An In atom (with a share of the trapped electrons; neighbours O at 2.15, 2.31, 2.32, 2.51, 2.55 and 2.65 Å; nearest metal In at 2.95 Å; 2.65 Å from the defect) at interstitial H (charge -1; as a hydroxyl; nearest metals Ga at 2.4 Å, Ga at 2.5 Å, Zn at 2.5 Å, In at 2.7 Å and In at 2.7 Å) in non-crystalline In–Ga–Zn oxide with [In]:[Ga]:[Zn] = 3:2:1 was studied in r2SCAN (remark: not checked against measurements; a learned potential made the glass; it may ionize in a larger cell; metals trap two of the electrons, and in HSE06 such forms are almost never as stable as charge +1; without the cell's charged background, about 0.2 eV higher per unit of positive charge; with the core hole its sign may differ), where its initial-state contribution to the In 1s binding energy shift from the average over In atoms in the defect-free film equals 0.44 eV and its initial-state chemical shift of the In 1s XPS binding energy from the same atom's defect-free value equals 0.36 eV.
Within r2SCAN, an In atom (bonded to 5 O; 3.41 Å from the defect) at interstitial H (charge -1; as a hydroxyl; nearest metals In at 2.4 Å, In at 2.7 Å, In at 2.8 Å, Ga at 2.9 Å and In at 3.4 Å) in amorphous In-Ga-Zn oxide (In:Ga:Zn = 10:1:1) (remark: not checked against measurements; a learned potential made the glass; the structure isn't a minimum in HSE06; it may ionize in a larger cell; metals trap two of the electrons, and in HSE06 such forms are almost never as stable as charge +1; includes a lasting rearrangement of the glass; without the cell's charged background, about 0.2 eV higher per unit of positive charge; with the core hole its sign may differ) is found to have an initial-state contribution to the In 1s binding energy shift from the average over In atoms in the defect-free film of 0.07 eV and an initial-state chemical shift of the In 1s XPS binding energy from the same atom's defect-free value of -0.01 eV.
Within r2SCAN, an In atom (bonded to 5 O; 3.17 Å from the defect) at interstitial H (charge -1; as a hydroxyl; nearest metals In at 2.6 Å, In at 2.8 Å, In at 2.8 Å, In at 2.8 Å and In at 3.2 Å) in a-In-Zn-O (cation ratio In:Zn = 2:1) (remark: not checked against measurements; a learned potential made the glass; it may ionize in a larger cell; metals trap two of the electrons, and in HSE06 such forms are almost never as stable as charge +1; includes a lasting rearrangement of the glass; without the cell's charged background, about 0.2 eV higher per unit of positive charge; with the core hole its sign may differ) is found to have an initial-state contribution to the In 1s binding energy shift from the average over In atoms in the defect-free film of -0.06 eV and an initial-state chemical shift of the In 1s XPS binding energy from the same atom's defect-free value of -0.18 eV.
Within r2SCAN, an In atom (bonded to 6 O; 2.33 Å from the defect) at an O vacancy with one H 5.5 Å away (charge +1; as H on metal; the missing O was bonded to 1 In and 2 Ga; the metals nearest to the vacant site are Ga at 1.8 Å, Ga at 2.1 Å, In at 2.3 Å, Ga at 2.8 Å and Ga at 3.3 Å) in non-crystalline In–Ga–Zn oxide with [In]:[Ga]:[Zn] = 2:3:1 (remark: not checked against measurements; a learned potential made the glass; without the cell's charged background, about 0.2 eV higher per unit of positive charge; with the core hole its sign may differ) is found to have an initial-state contribution to the In 1s binding energy shift from the average over In atoms in the defect-free film of -0.11 eV and an initial-state chemical shift of the In 1s XPS binding energy from the same atom's defect-free value of 0.18 eV.